Crystal, Case, Method, Remark, Net spin moment (charge state -1) [μB], "Length of the B atom's shortest bond, to C (charge state -1) [Å]", Intrinsic atomic orbital (IAO) charge of the B atom (charge state -1) [e]
Si-site B near the boundary between SiO₂ and polar-face 4H-SiC, "1.5 Å into the 4H-SiC from interface 2, the C face, (000-1), of 4H-SiC against SiO2, at a site bonded to 4 C", HSE06, one site in one model, 0.00, 1.739, 0.06